Simulation summary

compound; case; theory; remark; Hirshfeld spin population on the nitrosyl ligand; Hirshfeld spin population on the acetonitrile ligand
gaseous Co(CO)2(NO)(NCMe)⁻; doublet, anion of: (acetonitrile)dicarbonyl(nitrosyl)cobalt; ωB97X-D3(BJ); the ion is at best metastable; 1.46; 0.03